r²SCAN predicts that GaAlAs₂ (P-4m2) with a substitutional C concentration of 6.8×10²⁰/cm³ (3.12% of As lattice sites) (long-range-ordered alloy, regularly spaced neutral dopants, constrained to the pristine r2SCAN cell, no SO coupling) (remark: not checked against measurements) has a number of mobile holes per impurity atom of 1.
PBE0-D3(BJ)/SMD//B3LYP-D4 predicts that hydrolysis of the Si–N bond in the silicon nitride cluster model Si(NHSiH₃)(NH₂)₂-NHSiH₃ by water in aqueous solution (associative route in pure H₂O, 3 explicit waters in addition to the reactants) (remark: this method missed its lab check) has a ΔG of adduct intermediate IM4 with respect to the separate reactants at 25 °C of 11.2 kJ mol⁻¹ and a Gibbs energy change from the separated reactants to the fifth intermediate (adduct) at 25 °C of 14.0 kJ mol⁻¹.
rev-vdW-DF2//r²SCAN+rVV10 predicts that the reaction HfCl4* → Hf vacancy + HfCl4(g) at a top Hf atom (originally bonded to 6 F) on HfF4(-111) (1.78 nm² cell) (remark: not checked against measurements; a state may be metastable) has an energy change on desorption of the etch product of 1.43 eV.
G0W0@ωB97X-D3(BJ)//ωB97X-D3(BJ) gives gaseous Ni(OAc)2 (name: bis(acetato)nickel) (remark: not checked against measurements; a ground state's spin is unsure) a binding energy of occupied level 13 counted down from the HOMO, degenerate levels counted once of 13.3 eV, a binding energy of occupied level 14 counted down from the HOMO, degenerate levels counted once of 13.5 eV, a binding energy of occupied level 15 counted down from the HOMO, degenerate levels counted once of 14.0 eV, a binding energy of occupied level 16 counted down from the HOMO, degenerate levels counted once of 14.1 eV, a binding energy of occupied level 17 counted down from the HOMO, degenerate levels counted once of 14.3 eV and a binding energy of occupied level 18 counted down from the HOMO, degenerate levels counted once of 14.5 eV.